1. Mg2PCl (space group P3m1): PBE+D3+SOC formation energy -1.2 eV per atom